Within r2SCAN meta-GGA, NaCaLaH$_6$ [P3] is found to have a density-of-states mass of conduction electrons of 2.6 m_0, a CB effective density of states at 300 K of 1e+20 per cm³, an energy separation to the next conduction band of 0.46 eV, a m$_h$* of 2.1 m_0, a density of states effective mass of holes of 6.2 m_0 and a valence-band effective DOS at 300 K of 3.9e+20 per cm³.
Cs$_3$MgF$_5$ [I4/mcm] was studied in r2SCAN meta-GGA, where its density-of-states mass of conduction electrons equals 0.48 m_0, its CB effective density of states at 300 K equals 8.5e+18 per cm³, its energy separation to the next conduction band equals 1.32 eV, its m$_h$* equals 2.9 m_0, its density of states effective mass of holes equals 16 m_0 and its valence-band effective DOS at 300 K equals 1.6e+21 per cm³.
Cu2InAlSe4 [I-42m] was studied in r2SCAN meta-GGA, where its density-of-states mass of conduction electrons equals 0.10 m_0, its CB effective density of states at 300 K equals 7.9e+17 per cm³, its energy separation to the next conduction band equals 1.47 eV, its m$_h$* equals 0.77 m_0, its density of states effective mass of holes equals 1.6 m_0 and its valence-band effective DOS at 300 K equals 5.2e+19 per cm³.
Rb$_2$AgCuF$_8$ [Immm] was studied in r2SCAN meta-GGA, where its density-of-states mass of conduction electrons equals 39 m_0, its CB effective density of states at 300 K equals 6.2e+21 per cm³, its energy separation to the next conduction band equals 0.08 eV, its m$_h$* equals 4.6 m_0, its density of states effective mass of holes equals 7.6 m_0 and its valence-band effective DOS at 300 K equals 5.3e+20 per cm³.
monoclinic UNa3F7 [Cm] was studied in r2SCAN+U, where its density-of-states mass of conduction electrons equals 28 m_0, its CB effective density of states at 300 K equals 3.8e+21 per cm³, its energy offset of the next same-spin conduction band equals 0.11 eV, its ΔE from CBM to opposite-spin CBM equals 0.90 eV, its density of states effective mass of holes equals 28 m_0 and its valence-band effective DOS at 300 K equals 3.8e+21 per cm³.
PdIrSe$_6$ [P$\bar{1}$] was studied in r2SCAN+rVV10, where its density-of-states mass of conduction electrons equals 3.6 m_0, its CB effective density of states at 300 K equals 1.7e+20 per cm³, its energy offset of the next same-spin conduction band equals 0.82 eV, its m$_h$* equals 1.8 m_0, its density of states effective mass of holes equals 2.8 m_0 and its valence-band effective DOS at 300 K equals 1.2e+20 per cm³.
Within r2SCAN+rVV10, SrY2Se4 [Cmcm] is found to have a density-of-states mass of conduction electrons of 0.64 m_0, a CB effective density of states at 300 K of 1.3e+19 per cm³, an energy separation to the next conduction band of 0.07 eV, a m$_h$* of 0.84 m_0, a density of states effective mass of holes of 1.1 m_0 and a valence-band effective DOS at 300 K of 2.9e+19 per cm³.
Within r2SCAN+U, CoFeTa$_4$O$_{12}$ [Cmmm] is found to have a density-of-states mass of conduction electrons of 3.1 m_0, a CB effective density of states at 300 K of 1.4e+20 per cm³, an energy offset of the next same-spin conduction band of 0.03 eV, a m$_h$* of 20 m_0, a density of states effective mass of holes of 17 m_0 and a valence-band effective DOS at 300 K of 1.8e+21 per cm³.
Within r2SCAN+rVV10, BaLaGaS$_4$ [P2$_1$/m] is found to have a density-of-states mass of conduction electrons of 0.70 m_0, a CB effective density of states at 300 K of 1.5e+19 per cm³, an energy separation to the next conduction band of 0.98 eV, a m$_h$* of 0.69 m_0, a density of states effective mass of holes of 1.4 m_0 and a valence-band effective DOS at 300 K of 4.2e+19 per cm³.
Tl$_2$Ce$_2$MnS$_6$ [C2/m] was studied in r2SCAN+rVV10, where its density-of-states mass of conduction electrons equals 19 m_0, its CB effective density of states at 300 K equals 2e+21 per cm³, its energy offset of the next same-spin conduction band equals 0.00 eV, its ΔE from CBM to opposite-spin CBM equals 0.09 eV, its m$_h$* equals 3.7 m_0 and its density of states effective mass of holes equals 5.1 m_0.
Within r2SCAN meta-GGA, Na3MnV3S8 [R-3m] is found to have a density-of-states mass of conduction electrons of 4.0 m_0, a CB effective density of states at 300 K of 2e+20 per cm³, an energy offset of the next same-spin conduction band of 0.00 eV, a ΔE from CBM to opposite-spin CBM of 0.67 eV, a m$_h$* of 2.7 m_0 and a density of states effective mass of holes of 3.6 m_0.
Within r2SCAN meta-GGA, Ba$_2$HfSnO$_6$ [Fm$\bar{3}$m] is found to have a density-of-states mass of conduction electrons of 0.39 m_0, a CB effective density of states at 300 K of 6.2e+18 per cm³, an energy separation to the next conduction band of 0.53 eV, a m$_h$* of 2.0 m_0, a density of states effective mass of holes of 6.7 m_0 and a valence-band effective DOS at 300 K of 4.4e+20 per cm³.